Calculations on tetragonal RbMgAgTe$_2$ (space group I-4m2) with HSE yield a calculated band gap of 2.33 eV.